First-principles data

CCSD(T)//ωB97X-D3(BJ) gives the gas-phase dissociative ionization e⁻ + MoOS → MoO⁺ + S + 2 e⁻ (remark: not checked against measurements; some of this molecule's thresholds have a large triples correction; a ground state's spin is unsure) a thermochemical threshold energy at 0 K of 12.22 eV.
DFT (r2SCAN) gives a Ga atom (bonded to 4 O; to 5 O without the defect; 3.81 Å from the defect) at an O vacancy (charge 0; the missing O was bonded to 3 Ga; nearest metals Ga at 1.6 Å, Ga at 1.6 Å, Ga at 3.0 Å, Ga at 3.1 Å and Ga at 3.8 Å) in Ga2O3 in the amorphous state (remark: such values missed their lab check; a learned potential made the glass) a quadrupole coupling C_Q of ⁷¹Ga of -25.7 MHz and a field-gradient asymmetry η of 0.27.
BEEF-vdW on rescaled rev-vdW-DF2 geometries gives In in place of one Co atom 3.8 Å below the Si-terminated CoSi2(111) surface (remark: the same calculation in rev-vdW-DF2 missed its lab check on pure metals; the thin clean slab is slightly more stable with its upper planes slid; metastable, as a structure with a displaced host atom lies lower) a substitution energy (In taken from gaseous InH3 minus 3/2 H2, Co returned to ferromagnetic solid Co) of 2.14 eV.
LAK on r2SCAN geometries gives a Zn atom (neighbours O at 1.92, 1.99, 2.06 and 2.11 Å; H at 1.67 Å; nearest metal Zn at 2.82 Å; 1.67 Å from the defect) at interstitial H (charge 0; as H on metal; nearest metals Zn at 1.7 Å, Zn at 1.7 Å, Ga at 2.7 Å, Zn at 3.1 Å and In at 3.2 Å) in a-In–Ga–Zn–O with cation ratio In:Ga:Zn = 1:1:2 (remark: a learned potential made the glass; the structure isn't a minimum in HSE06; the isotropic part lacks core polarization; this form is never the stable one in HSE06) an isotropic ⁶⁷Zn hyperfine coupling of -50.5 MHz, a principal ⁶⁷Zn hyperfine value (smallest in size) of -38.9 MHz, a principal ⁶⁷Zn hyperfine value (middle in size) of -41.3 MHz and a principal ⁶⁷Zn hyperfine value (largest in size) of -71.4 MHz.
ωB97M-V/SMD//B3LYP-D4 gives the aqueous cleavage of the Ge-H bond of Ge(GeH3)2F-H (a cluster model of germanium) by F⁻ (3 further explicit waters, etchant at 1 mol/L, associative path) (remark: this method missed its lab check; the change with temperature is unreliable; ωB97M-V's barriers for Ge and SiGe are far above those from measured etch rates) a Gibbs energy barrier at 80 °C (largest rise from the reactants or any minimum reached first) of 170.4 kJ/mol and a log10 of the Eyring rate per bond in s⁻¹ (80 °C, 1 mol/L of etchant) of -12.3.
r2SCAN with semicore states gives an O atom (bonded to 1 In, 1 Ga and 2 Zn at 1.87 to 2.26 Å) in low-density a-InGaZnO4 model with ρ = 4.75 g·cm⁻³ (defect-free, quenched sample 8) (remark: such values missed their lab check; a learned potential made the glass) a quadrupole coupling C_Q of ¹⁷O of -4.13 MHz.
transition-state theory on optB88-vdW//r2SCAN+rVV10 gives the reaction [C2H5O]* + Hf(NEtMe)4 → NEtMe* + [C2H5O]Hf(NEtMe)3 (Hf(NEtMe)4 = tetrakis(ethylmethylamido)hafnium) at a full inhibitor layer of ethanol (bound by EtOH → C2H5O* + ½ H2; 4.7 per nm²), less one molecule per cell, on bare copper(111) (1.48 nm² cell, gas at 10 Pa) (remark: not checked against measurements; with estimated vibrations) a log10 of the net rate per site in s⁻¹, ignoring competing reactions (150 °C) of -3.9, a log10 of the net rate per site in s⁻¹, ignoring competing reactions (250 °C) of -4.0 and a log10 of the net rate per site in s⁻¹, ignoring competing reactions (350 °C) of -4.0.
RPBE on rescaled PBEsol geometries predicts that the (3 0 1) ruthenium monoaluminide surface [Pm-3m] (unreconstructed, vicinal to Al-ended (100), second lowest-energy edge termination in PBEsol at midway chemical potentials, whose least coordinated atom is Al with 8 neighbours, with 0.5 fewer Al atoms per period than the crystal and its terraces would have) (remark: not checked against measurements) has a work function of 3.89 eV.
LAK on r2SCAN geometries gives an O atom (bonded to 1 Ga and 2 Zn; 2.73 Å from the defect) at interstitial H (charge +1; as a hydroxyl; nearest metals Zn at 2.3 Å, Zn at 2.4 Å, Zn at 2.4 Å, Zn at 2.6 Å and Zn at 2.7 Å) in a-In–Ga–Zn–O with cation ratio In:Ga:Zn = 1:1:4 (remark: such values missed their lab check; a learned potential made the glass; includes a lasting rearrangement of the glass) a quadrupole coupling C_Q of ¹⁷O of 4.11 MHz.
rev-vdW-DF2 predicts that one Ir atom on suspended single-layer 1H-TaS2 containing one Ta vacancy (at the transition state for passing through) has a deformation energy of the sheet of 0.85 eV.
DD-PBE0 predicts that an intact O2 molecule in the interstitial space of amorphous In–Ga–Zn oxide (In/Ga/Zn = 2/3/1) (at a site beside a void where it rests at charge 0 as a triplet O2 molecule, with O bonded to no metal, and O bonded to no metal, Fermi level at the conduction band minimum, against O2 gas) (remark: a learned potential made the glass; not checked against measurements, and a related check on crystals missed; without dispersion; one site in one model) has a formation energy (charge 0) of 1.18 eV and a formation energy (charge -2) of -0.98 eV.
harmonic transition-state theory on RPBE//rev-vdW-DF2 predicts that the reaction Al(CH2CHCH2)Cl* → AlCl* + CH2CHCH2* on Al/Ni-terminated NiAl(110) (remark: the saddle has no imaginary mode on a rigid slab) has a log10 of the forward rate constant in s⁻¹ (200 °C) of 5.6, a log10 of the forward rate constant in s⁻¹ (300 °C) of 6.7, a log10 of the forward rate constant in s⁻¹ (400 °C) of 7.4 and a log10 of the backward rate constant in s⁻¹ (300 °C, per site at unit coverages) of 9.5.